Calculated properties

clean anatase TiO2(001), surface O atom (bonded to 3 Ti; 2.5 Å below the surface's top heavy atom; one of 9 alike); r2SCAN on r2SCAN+rVV10 geometries (remark: the real surface's full reconstruction is left out); Bader charge on O in the ground state -1.15 e; final-state partial charge on O from Bader analysis, including the charge of the core hole -0.75 e
NiSi2 (space group Fm-3m), free-standing 1.26 nm thick (100) film, 9 atomic layers, both faces Si-terminated; RPBE on rescaled r2SCAN geometries (remark: this method missed its lab check on elements' work functions); Φ 4.63 eV
dissociation of adsorbed BN into adsorbed B and N on Rh(111); optB88-vdW//rev-vdW-DF2 (remark: the same calculation in rev-vdW-DF2 missed its lab check); activation energy from the adsorbed reactant 1.19 eV
the reaction CH3CH(CH2)NC(CH3)N* → CH3C(N)NCH(CH2)CH2* + H* on Al/Co-terminated CoAl(110); rev-vdW-DF2 (remark: not checked against measurements); ΔE_rxn (species adsorbed separately) 0.00 eV
monoclinic zirconium(IV) oxide (space group P21/c), Ge_Zr–Cl_O complex, charge +1, on the O site with 3 Zr at 2.05 to 2.16 Å, atom: Ge with 5 O at 1.83 to 1.96 Å and 1 Cl at 2.32 Å, part of the defect; HSE06 ΔSCF on r2SCAN geometries (remark: such values missed their lab check); Ge 2p core-level binding energy shift relative to substitutional Ge on the Zr site in charge state 0 0.29 eV
OH-covered amorphous SiO2 (4.1 nm⁻²), etch step (*O)2SiF2 + HF(g) → (*O)SiF3 + *OH (HF breaking the Si-O back bond, with a neighbouring group of the surface as the proton's relay), at a site where one Si atom starts bonded to F at 1.58, F at 1.58, O at 1.59, O at 1.61 Å, 1.45 nm² cell; RPBE//r2SCAN+rVV10 (remark: not checked against measurements; one patch of a glass that a learned potential made; one site of one small amorphous model; the surface is metastable, as it has a lower form); adsorption energy of the reactant in the initial state, negative when bound -0.33 eV
amorphous Al2O3 with 7.2 OH per nm², surface O atom (bonded to H and 2 Al; donating an H bond to O; 2.5 Å below the adsorbate-free surface's top heavy atom) beside intact adsorbed WF6, coverage 0.90 per nm²; PBEsol ΔSCF on r2SCAN+rVV10 geometries (remark: its lab check passed, but had no case like this; one small patch, and a learned potential made the glass; the surface is metastable, as it has a lower form; a bond of the surface opens); O 1s core-electron binding energy (CEBE) from the adsorbate-free substrate's vacuum level on a scale anchored to one measured line 537.90 eV; XPS chemical shift of O 1s from the substrate component 1.86 eV
gaseous IrMe(CO)4⁺, doublet, cation of: tetracarbonyl(methyl)iridium; ωB97X-D3(BJ); shortest distance from the central iridium atom to a ligand carbon atom 1.982 Å; longest centre–ligand distance r_max(Ir–C) 2.130 Å; smallest angle subtended at iridium by two bonded carbon atoms 85 degrees; maximum C–Ir–C valence angle 171 degrees